DFT results

orthorhombic Ca$_{2}$Au$_{5}$Ge$_{3}$ (space group #72) was studied in DFT (r2SCAN), where its states at the Fermi level equals 0.34 per eV per atom.
cubic Y$_{4}$Ga$_{12}$Ge (space group #229) was studied in DFT (r2SCAN), where its states at the Fermi level equals 0.57 per eV per atom.
ScGe3 (space group Pm-3m) was studied in DFT (r2SCAN), where its states at the Fermi level equals 0.55 per eV per atom.
Pt2AuAl (space group P4/mmm) was studied in DFT (r2SCAN), where its states at the Fermi level equals 0.13 per eV per atom.